Computed values

| formula | system | method | remark | result |
|---|---|---|---|---|
| interstitial B at the Σ3 (111)[1-10] symmetric tilt grain boundary in fluorite NiSi2 | most stable site, one solute atom per 0.88 nm² | r2SCAN | - | nearest Ni neighbour distance from the B solute 1.94 Å; nearest Si neighbour distance from the B solute 2.53 Å; Bader charge on the B solute atom -0.15 e; Voronoi volume VV of solute B 13.9 Å^3 |
| interstitial B at the coincidence interface of NiAl(110) with two sheets of graphene | most stable site, one solute atom per 1.04 nm², matched at 9:20 surface cells, rotated by 30°, graphene strained by 0.8% and -1.2% | r2SCAN+rVV10 | an idealized interface, with no sites tried inside the graphene | nearest Ni neighbour distance from the B solute 1.84 Å; nearest Al neighbour distance from the B solute 2.15 Å; Bader charge on the B solute atom -1.20 e; Voronoi volume VV of solute B 12.5 Å^3 |